Calculations on orthorhombic W3Mo3B2P2 in Amm2, no. 38 (biaxially strained by +2% in the (001) plane, cell otherwise fixed) with DFT (LDA) yield a density of states within about 0.2 eV of the Fermi level of 0.555 states/eV per atom, an energy relative to the unstrained cell of 18.14 meV/atom and a mean in-plane stress, positive in tension of 11.42 GPa.
With DFT (PBEsol), we obtain for CuFeS2O8 in C2/m a largest spin moment on one atom of 3.849 μB.
With PBE+D3(BJ), we obtain for Janus SnSSe in P3m1 (-1% biaxial strain in the (0001) plane) a strain normal to the (0001) plane of 0.925 %.
With DFT (PBE), we obtain for monoclinic Nb4AsP3 in C2, no. 5 (-2% strain applied along the [010] axis) a volume of 16.2 Å³ per atom.
With DFT (PBEsol), we obtain for WC-type NbN in P-6m2, no. 187 (+1% biaxial strain parallel to (0001)) a lowest optical phonon at the zone centre (negative if imaginary) of 513.0 cm⁻¹.
Calculations on baddeleyite-type TiO2 in P21/c, no. 14 with revPBE yield a mean electron mass of 1.92 electron masses. In the lab, TiO2 (anatase, I41/amd) shows an electron mass of 1 m_e (smallest effective mass, slightly oxygen-deficient).
With MACE-MPA-0 (machine-learned potential), we obtain for cubic NbSTe in F-43m, no. 216 a volume of 26.2 Å³ per atom.
Calculations on orthorhombic AgCu4NiSn2 in Amm2, no. 38 (+0.5% biaxial strain parallel to (100)) with DFT (PBEsol) yield a volume of 14.4 Å³ per atom.
With r²SCAN+rVV10, we obtain for monoclinic FeC2N2O2 in C2/m, no. 12 a theoretical band gap of 0.61 eV.
Calculations on D023-ZrGa3 in I4/mmm, no. 139 with DFT (LDA) (remark: doubtful: it includes the strain energy of another functional's geometry) yield an energy of formation of -0.56 eV per atom.
Calculations on Co3N in P6322 with DFT (PBE) yield a net moment of 0.73 μB per atom.
With DFT (PBE), we obtain for In2GaP3 in Cm an energy of formation of -0.28 eV per atom.
Calculations on MoVAl in I4mm with LAK yield a volume of 15.1 Å³ per atom.
Calculations on cubic Cs2TlNiF6 in Fm-3m, no. 225 with DFT (PBEsol) yield a density of states within about 0.2 eV of the Fermi level of 0.258 states/eV per atom, a spin polarisation near the Fermi level of 82.21 % and a largest spin moment on one atom of 0.965 μB.
Calculations on rhombohedral Co4GeSi3 in R3, no. 146 (+1% strain applied along the [0001] axis) with GFN1-xTB (tight binding) yield an energy relative to the unstrained cell of 0.529 meV/atom and a uniaxial stress, positive in tension of 1.529 GPa.
With rev-vdW-DF2, we obtain for trigonal TiMoS3Se in P3m1, no. 156 (-0.75% biaxial strain parallel to (0001)) a volume of 18.8 Å³ per atom.
Calculations on orthorhombic Al2B4N5As in Amm2, no. 38 with optB88-vdW yield a theoretical band gap of 0.00 eV.
With hybrid DFT (HSE06), we obtain for triclinic Ag3VO4 in P-1, no. 2 a theoretical band gap of 2.06 eV.
With SCAN, we obtain for hexagonal TeP2 in P63/mmc, no. 194 a density of states within about 0.2 eV of the Fermi level of 0.526 states/eV per atom.
With DFT (PBE), we obtain for tetragonal YPd2Si2 in I4/mmm, no. 139 (remark: doubtful: it includes the strain energy of another functional's geometry) an energy of formation of -0.93 eV per atom.
With WC, we obtain for a sheet of CrOCl a theoretical band gap of 0.65 eV.
With DFT (r2SCAN), we obtain for K2PdCl4 in I4/mmm (remark: doubtful) a density of states within about 0.2 eV of the Fermi level of 0.188 states/eV per atom.
Calculations on trigonal CdZn5O6 in P3m1, no. 156 with DFT (PBE) yield an energy of formation of -1.34 eV per atom.
With DFT (PBEsol), we obtain for rhombohedral KNbO3 (+1% biaxial strain parallel to (0001)) an energy relative to the unstrained cell of 2.455 meV/atom and a mean in-plane stress, positive in tension of 2.949 GPa.
With DFT (PBE), we obtain for orthorhombic tridymite (SiO2) in C2221, no. 20 a static permittivity of 4.0. Experiment gives SiO2 (amorphous, silica glass) a static permittivity of 3.8 (298 K).
Calculations on orthorhombic Au3Cu3Sn2 in Pmm2, no. 25 with MACE-MPA-0 (machine-learned potential) (remark: doubtful: it relaxed to a cell whose proportions differ from the given one's by over 8%) yield a volume of 17.8 Å³ per atom.
With DFT (LDA), we obtain for hexagonal HfZr5N6 in P-6m2, no. 187 a density of states within about 0.4 eV of the Fermi level of 0.277 states/eV per atom.
With GW (G0W0@PBE), we obtain for cubic Sr2ZrTiO6 in Fm-3m, no. 225 a theoretical band gap of 3.88 eV.
Calculations on cubic TiFeSb in F-43m, no. 216 with DFT (LDA) yield a net moment of 0.21 μB per atom.
Calculations on MoSi2-type Zr2Pd in I4/mmm, no. 139 with PET-OMat-S (machine-learned potential) yield a bulk modulus of 117 GPa.
With MACE-MPA-0 (machine-learned potential), we obtain for tetragonal WMo3 in P4/mmm, no. 123 (+0.75% biaxial strain parallel to (001)) an energy relative to the unstrained cell of 3.193 meV/atom and a mean in-plane stress, positive in tension of 4.275 GPa.
With PW91, we obtain for L12 PdCu3 (remark: doubtful) a mean Fermi velocity of 6.643 10⁵ m/s.